Simulation summary

diamond(100)-(2×1), with one H on each dimer atom, etch step (*C)2(*CH)CH + NF2(g) → (*C)2(*CH)C• + NHF2(g) (NF2• taking H), 1.01 nm² cell by r2SCAN+rVV10 -> N-H distance at the transition state (a bond that the reaction forms) 1.13 Å, scissile C–H bond length in the transition structure 1.60 angstrom, transition-state imaginary frequency ν‡ (lower limit) 255 1/cm
α-cristobalite SiO2(101) with 4.9 single silanols per nm², reaction O-Zr(NMe2)3* + NH2 → O-Zr(NMe2)2(NMeCH2)* + NH3 (hydrogen abstraction by a radical; following O-H* + Zr(NMe2)4 → O-Zr(NMe2)3* + HNMe2; the grafted Zr is bonded to one O and one OH of the surface), 1.63 nm² cell by r2SCAN+rVV10 (remark: the starting surface has a lower form) -> TS distance between the N and H atoms that become bonded 1.63 angstrom, d(C–H) at the TS (bond cleaved) 1.16 angstrom, lower bound on the magnitude of the imaginary frequency at the transition state 125 1/cm